First-principles data

According to PET-OMat-S (machine-learned potential), Hg2As3P (Pc) has a vt (polycrystal) of 1.662 km s⁻¹ and a θD from elastic constants of 182.4 K. At the GGA-PBEsol level, Zr3Pd4BiAs3 (No. 23) shows a vt (polycrystal) of 2.163 km s⁻¹ and a θD from elastic constants of 262.9 K. According to r²SCAN, ordered Ga0.5Al0.5P (No. 25) has a vt (polycrystal) of 4.126 km s⁻¹ and a θD from elastic constants of 499.0 K. At the GGA-PBEsol level, Ba6SeSTe4 (No. 12) shows a vt (polycrystal) of 1.947 km s⁻¹ and a θD from elastic constants of 190.4 K. At the MACE-MPA-0 (machine-learned potential) level, HfTa3In8 (No. 139) shows a vt (polycrystal) of 1.722 km s⁻¹ and a θD from elastic constants of 206.2 K. According to PET-OMat-S (machine-learned potential), Ca4Ni3PtGa2 (No. 8) has a vt (polycrystal) of 2.367 km s⁻¹ and a θD from elastic constants of 289.1 K. At the GGA-PBEsol level, ordered Mg1.5Cd0.5Pd3Si (No. 160) shows a vt (polycrystal) of 2.793 km s⁻¹ and a θD from elastic constants of 370.4 K. At the HSE level, Sc2MnIr2Sn (P-3m1) shows a vt (polycrystal) of 2.345 km s⁻¹ and a θD from elastic constants of 302.5 K. According to PET-MAD-S 1.6 (machine-learned potential), CdHgZn4S2Te4 (No. 21) has a vt (polycrystal) of 1.919 km s⁻¹ and a θD from elastic constants of 212.3 K. At the GGA-PBEsol level, Au2HgSiS3Se (No. 8) (remark: doubtful: it relaxed to a cell whose proportions differ from the given one's by over 8%) shows a vt (polycrystal) of 1.116 km s⁻¹ and a θD from elastic constants of 133.4 K. According to PET-OMAD-S (machine-learned potential), Mg3Cu6AlGa2 (No. 12) has a vt (polycrystal) of 2.303 km s⁻¹ and a θD from elastic constants of 320.6 K. At the GGA-PBEsol level, LaLuS2F2 (No. 12) shows a vt (polycrystal) of 2.531 km s⁻¹ and a θD from elastic constants of 326.1 K. At the BEEF-vdW level, GaB2P2Sb (No. 156) shows a vt (polycrystal) of 4.178 km s⁻¹ and a θD from elastic constants of 532.8 K. At the GGA-PBEsol level, MnPd8 (No. 139) shows a vt (polycrystal) of 2.346 km s⁻¹ and a θD from elastic constants of 322.6 K. According to vdW-DF3-opt2, K2GaBiO4 (No. 10) has a vt (polycrystal) of 2.611 km s⁻¹ and a θD from elastic constants of 352.9 K. At the GGA-PBEsol level, Na2LaScSeS3 (No. 6) shows a vt (polycrystal) of 2.752 km s⁻¹ and a θD from elastic constants of 319.7 K.